Calculated properties

| Compound | Symmetry | System | Theory | Remark | Result |
|---|---|---|---|---|---|
| adsorbed cyclo[CH(SiH)CHCHCHCH] on tetragonal MoSi2(110) with Mo/Si termination | - | - | r²SCAN+rVV10//rev-vdW-DF2 | the same calculation in rev-vdW-DF2 missed its lab check | formation energy (against SiH4(g), CH4(g) and H2(g)) 4.79 eV |
| gallium aluminum arsenide (Ga7AlAs8) | F-43m | Cr-on-Al substitution (CrAl), an ordered alloy | DD-RSH-CAM | spin-orbit coupling matters here, and is left out; may be too deep; less sure for a partly filled d or f shell; this method missed its lab check | transition level above valence band (0/-1) 0.44 eV; transition level below conduction band (0/-1) 1.27 eV |
| H-capped 4H-SiC(0001) with 1.0 H per nm² swapped for Cl (one H on every top Si before exchange) | - | reaction H(surface) + HCl(g) → Cl(surface) + H2(g), 0.98 nm² cell | HSE06//r²SCAN+rVV10 | r2SCAN+rVV10 missed its lab check on metals; on the hexagonally stacked one of this polytype's two terraces | mean reaction energy (from zero up to this coverage) -0.73 eV |
| amorphous InGaZnO_x (In/Ga/Zn molar ratio 1/1/2) | - | O atom (bonded to 1 In and 3 Zn; 3.83 Å from the defect) at interstitial H (charge -1; as a hydroxyl; nearest metals Zn at 2.4 Å, Zn at 2.5 Å, Zn at 2.5 Å, Ga at 2.5 Å and Zn at 2.9 Å) | r²SCAN | not checked against measurements; a learned potential made the glass; it may ionize in a larger cell; metals trap two of the electrons, and in HSE06 such forms are almost never as stable as charge +1; without the cell's charged background, about 0.2 eV higher per unit of positive charge; with the core hole its sign may differ | initial-state O 1s binding-energy shift (relative to its element's mean in the defect-free film) 0.02 eV; initial-state O 1s binding-energy shift (relative to the same atom without the defect) -0.09 eV |
| O-precovered Ru(0001) (0.25 ML, hcp sites, 2×2) | - | Hf atom (bonded to 4 N, and to O of the surface) of intact adsorbed Hf(NEtMe)4, coverage 0.57 per nm² | RPBE ΔSCF on r²SCAN+rVV10 geometries | not checked against measurements; less sure for a transition metal in a compound | core-level Hf 4f7/2 binding-energy shift (relative to Hf bonded to 4 N in gaseous Hf(NEtMe)4, after adding the adsorbate-free surface's work function) 0.62 eV |
| pristine amorphous InGaZnO4 surface | - | one impact of a neutral 35 eV Ar atom, incident along the normal, aimed at a point 0.1 Å from the middle of the widest gap between the top atoms, on a line that passes 1.13 Å from O 1.8 Å below the top and 1.83 Å from Zn 2.4 Å below the top, slab at 0 K, at the moment of the greatest force on the projectile | r²SCAN | not checked against measurements; one trajectory, not a mean; a learned potential made the glass | potential energy (relative to the slab at rest and the projectile far away) 19.12 eV |
| monoclinic HfO2 | - | Ca–N defect pair (CaHf–NO), in its lowest form at each charge | HSE | the supercell may bias an open shell's anisotropy; its two charges lie on unlike sites or axes; not checked against measurements | transition level above the valence band top at a hydrostatic volume change of -1.5% (+2/+1) 1.736 eV; transition level above the valence band top at a hydrostatic volume change of +1.5% (+2/+1) 1.731 eV; transition level above the valence band top at -2% biaxial strain in the (001) plane (+2/+1) 1.703 eV; transition level above the valence band top at +2% biaxial strain in the (001) plane (+2/+1) 1.790 eV; transition level above the valence band top at -1% strain under uniaxial stress along [100] (+2/+1) 1.760 eV; transition level above the valence band top at +1% strain under uniaxial stress along [100] (+2/+1) 1.694 eV |
| ZrN | Fm-3m | Bi migration by the vacancy mechanism, on Zr's site, paired with a vacancy of Zr | r²SCAN | - | Bader charge of Bi (at the transition state) 1.48 e; magnetic moment of Bi (at the transition state) 0 μB; relaxation volume (at the transition state) 12.8 Å³; shortest Bi-N distance (at the transition state) 2.28 Å |